Crystal, System, Functional, min. Co-F Wiberg bond order (WBO), Largest Co–F Wiberg bond order, WBI of the Co–O(hydroxide) bond, Co–O(H2O) WBI
[CoF₄(OH)(H₂O)]²⁻ anion in water, "octahedral coordination, spin singlet", ωB97M-V/SMD//B3LYP-D4 with no outer waters, 0.34, 0.35, 0.54, 0.21